MgHgGe2P4 (I-4) by DFT-HSE06 → unit cell dimension a 5.728 Å, c-axis length 10.77 Å, density ρ 4.643 g/cm³, average distance from each atom to its closest neighbor 2.383 Å, d<sub>min</sub>(P–first shell) 2.330 Å, maximum first-shell P–neighbour separation r<sub>max</sub> 2.561 Å
WAg2Ni2 (C2/m), -3% biaxial strain in the (001) plane by DFT-r2SCAN → unit cell dimension a 8.457 Å, c-axis length 6.874 Å, density ρ 11.96 g/cm³, average distance from each atom to its closest neighbor 2.506 Å, d<sub>min</sub>(W–first shell) 2.460 Å
ZrS<sub>3</sub> (No. 63), under uniaxial strain of +0.5% in the [001] direction by HSE06+D3 → unit cell dimension a 5.115 Å, cell length b 18.50 Å, c-axis length 3.639 Å, density ρ 3.615 g/cm³, average distance from each atom to its closest neighbor 2.324 Å, d<sub>min</sub>(Zr–first shell) 2.599 Å [measured: unstrained ZrS3 (P21/m): density 3.82 g/cm³]
Sc<sub>2</sub>TaCo (No. 44), biaxial ε<sub>∥</sub> = +2%, (010) plane by DFT-r2SCAN → unit cell dimension a 3.279 Å, cell length b 4.692 Å, c-axis length 9.731 Å, density ρ 7.315 g/cm³, average distance from each atom to its closest neighbor 2.627 Å, d<sub>min</sub>(Co–first shell) 2.442 Å
Mo2VTe6 (C2/m) by rev-vdW-DF2 → unit cell dimension a 17.47 Å, cell length b 3.452 Å, c-axis length 8.107 Å, density ρ 7.203 g/cm³, average distance from each atom to its closest neighbor 2.709 Å, lattice angle β of the conventional cell 108.0 deg
InGa7Se5S3 (P3m1), at 1.5 GPa by HSE06+D3 → unit cell dimension a 3.699 Å, c-axis length 31.30 Å, density ρ 4.897 g/cm³, average distance from each atom to its closest neighbor 2.421 Å, d<sub>min</sub>(S–first shell) 2.360 Å, maximum first-shell S–neighbour separation r<sub>max</sub> 2.473 Å
RuZr<sub>5</sub>N<sub>5</sub> (No. 12) by DFT-r2SCAN → unit cell dimension a 10.07 Å, cell length b 4.617 Å, c-axis length 6.418 Å, density ρ 7.388 g/cm³, average distance from each atom to its closest neighbor 2.213 Å, lattice angle β of the conventional cell 109.0 deg
YLuO<sub>3</sub> (No. 62), biaxial ε<sub>∥</sub> = +1.5%, (100) plane by DFT-r2SCAN → unit cell dimension a 5.810 Å, cell length b 8.390 Å, c-axis length 5.669 Å, density ρ 7.497 g/cm³, average distance from each atom to its closest neighbor 2.208 Å, d<sub>min</sub>(Lu–first shell) 2.186 Å
BaLaFeNbO<sub>6</sub> (No. 82) by DFT-r2SCAN → unit cell dimension a 5.657 Å, c-axis length 8.192 Å, density ρ 6.600 g/cm³, average distance from each atom to its closest neighbor 2.131 Å
Mn<sub>2</sub>Fe<sub>4</sub>CoNi<sub>5</sub> (No. 25), under uniaxial strain of +0.5% in the [010] direction by DFT-PBEsol → unit cell dimension a 2.444 Å, cell length b 3.534 Å, c-axis length 14.70 Å, density ρ 8.966 g/cm³, average distance from each atom to its closest neighbor 2.425 Å, d<sub>min</sub>(Co–first shell) 2.393 Å
Ni<sub>3</sub>AuSn<sub>2</sub> (No. 194) by DFT-r2SCAN → unit cell dimension a 5.101 Å, c-axis length 8.789 Å, density ρ 10.24 g/cm³, average distance from each atom to its closest neighbor 2.582 Å, d<sub>min</sub>(Ni–first shell) 2.550 Å, maximum first-shell Ni–neighbour separation r<sub>max</sub> 2.645 Å
Ti<sub>2</sub>Sb<sub>2</sub>TeSe (No. 44), under an applied pressure of 0.5 GPa by DFT-r2SCAN → unit cell dimension a 3.693 Å, cell length b 5.647 Å, c-axis length 12.78 Å, density ρ 6.805 g/cm³, average distance from each atom to its closest neighbor 2.732 Å, d<sub>min</sub>(Te–first shell) 2.766 Å
KCl<sub>3</sub> (No. 166) by DFT-PBEsol (remark: doubtful) → unit cell dimension a 5.049 Å
ScSbIn<sub>2</sub>O<sub>6</sub> (No. 146) by DFT-r2SCAN → unit cell dimension a 5.625 Å, c-axis length 28.70 Å, density ρ 6.239 g/cm³, average distance from each atom to its closest neighbor 2.135 Å
rutile PbO<sub>2</sub>, biaxial ε<sub>∥</sub> = +0.5%, (110) plane by DFT-r2SCAN → unit cell dimension a 5.001 Å, c-axis length 3.430 Å, density ρ 9.262 g/cm³, average distance from each atom to its closest neighbor 2.175 Å, d<sub>min</sub>(O–first shell) 2.168 Å, maximum first-shell O–neighbour separation r<sub>max</sub> 2.193 Å [measured: unstrained PbO2 (rutile, P42/mnm): a = 4.946, c = 3.379 Å; unstrained PbO2 (tetragonal, P42/mnm): density 9375 kg/m³, or 9.375 g/cm³ (293 K)]
Ag<sub>2</sub>ZnIn<sub>2</sub>S<sub>5</sub> (No. 8) by DFT-r2SCAN → unit cell dimension a 20.96 Å, cell length b 3.984 Å, c-axis length 5.843 Å, density ρ 4.753 g/cm³, average distance from each atom to its closest neighbor 2.423 Å, lattice angle β of the conventional cell 106.1 deg